DFT results

Within PBEsol ΔSCF on r2SCAN+rVV10 geometries, a Cl atom (in Cl3Si; bonded to Si; one of 3 alike) of reacted SiCl4 (split into Cl3Si (on C) and Cl (on C)) on (2×1)-reconstructed bare diamond(100) surface with unbuckled dimers (at a coverage of 0.99/nm²) (remark: its lab check passed, but had no case like this; other products may be lower) is found to have a core-level Cl 2p3/2 binding energy (from the vacuum level of the adsorbate-free surface, calibrated to one measured line) of 205.25 eV.
A Cl atom (bonded to Mo; one of 3 alike) of intact adsorbed MoOCl4 on p(2×1)-O/Mo(110) (0.5 ML, threefold hollow) (at a coverage of 0.89/nm²) was studied in r2SCAN ΔSCF on r2SCAN+rVV10 geometries (remark: its lab check passed, but had no case like this; partly dissociated, with a bond stretched by over 18%; at best metastable, as a reacted form is lower), where its core-level Cl 2p3/2 binding energy (from the Fermi level, calibrated to one measured line) equals 197.52 eV.